Ni3Ga2Al (P-6m2), (0001) surface by r2SCAN meta-GGA => r²SCAN adsorption energy of H -0.81 eV
Pd3Se8 (R-3, no. 148), (10-11) face, slab: large by r2SCAN meta-GGA => r²SCAN adsorption energy of H -0.05 eV, E_ads of OOH (r2SCAN) 4.25 eV, r²SCAN adsorption energy difference ΔE_H − ΔE_OOH -4.29 eV
Cu5Si (C2/m, no. 12), (001) face, slab: large by r2SCAN meta-GGA => r²SCAN adsorption energy of H 0.26 eV
MnPt (P4/mmm), (101) surface by r2SCAN meta-GGA => r²SCAN adsorption energy of H -0.58 eV, r²SCAN adsorption energy of S -1.79 eV, E_ads(H) − E_ads(S) (r2SCAN) 1.21 eV
Cu4NiPt4IrTe11I4 (C2/m, no. 12), (001) face by r2SCAN meta-GGA => r²SCAN adsorption energy of H 0.43 eV, r²SCAN adsorption energy of S 0.85 eV, E_ads(H) − E_ads(S) (r2SCAN) -0.42 eV
Mg2Ni3Si (P4132, no. 213), slab: large by r2SCAN meta-GGA => r²SCAN adsorption energy of H -1.05 eV
BiZr9Te17 (P3m1, no. 156), (0001) face, slab: large by r2SCAN meta-GGA => r²SCAN adsorption energy of H 0.08 eV, r²SCAN adsorption energy of N -1.03 eV, E_ads(H) − E_ads(N) (r2SCAN) 1.11 eV
Ni3InN (Pm-3m, no. 221), (100) face by r2SCAN meta-GGA => r²SCAN adsorption energy of H -0.21 eV